Computed values

cubic columbium (Nb) (Im-3m), fully relaxed (112)[11-1] shear deformation by DFT-r2SCAN (remark: not checked against measurements; approximate; only a few wavevectors were tested) → ideal strength (true stress, limited by elastic instability) 12.1 GPa, γ_eng at first instability 30.2 %
cubic BeCu (Pm-3m), under uniaxial tension along [110], all other stress components relaxed by DFT-r2SCAN (remark: not checked against measurements; approximate; only a few wavevectors were tested) → Cauchy stress at the first lattice instability (soft-phonon type) 13.3 GPa, tensile engineering strain at first instability 6.3 %
cubic barium metastannate (BaSnO3) (Pm-3m), cubic perovskite structure, stretched along [111] with the remaining stresses relaxed to zero by DFT-r2SCAN (remark: not checked against measurements; approximate; only a few wavevectors were tested) → Cauchy stress at the first lattice instability (soft-phonon type) 21.3 GPa, tensile engineering strain at first instability 10.2 %
cubic platinum (Pt) (Fm-3m), under uniaxial tension along [111], all other stress components relaxed by DFT-r2SCAN (remark: not checked against measurements; a lower, probably false magnetic state was set aside; approximate; only a few wavevectors were tested) → ideal strength (true stress, limited by elastic instability) 6.48 GPa, tensile engineering strain at first instability 4.4 %
hexagonal SnAu (P6_3/mmc), NiAs-type phase, under pure shear stress on (10-10) along [-12-10] by DFT-r2SCAN (remark: not checked against measurements; approximate; only a few wavevectors were tested) → Cauchy stress at the first lattice instability (soft-phonon type) 3.19 GPa, γ_eng at first instability 30.1 %
cubic elemental ruthenium (Ru) (Fm-3m), compressive loading in the [100] direction, uniaxial stress state by DFT-r2SCAN (remark: not checked against measurements; run without spin, though a magnetic state lies lower at the highest stress; approximate; only a few wavevectors were tested) → Cauchy stress at the first lattice instability (soft-phonon type) 33.7 GPa, compressive engineering strain at first instability 8.3 %
orthorhombic molybdenum hemicarbide (Mo2C) (Pbcn), ζ-Fe2N type, a < c < b, tensile σ along [010] only, all other stress components zero by DFT-r2SCAN (remark: not checked against measurements; approximate; only a few wavevectors were tested) → Cauchy stress at the first lattice instability (soft-phonon type) 31.7 GPa, tensile engineering strain at first instability 11.8 %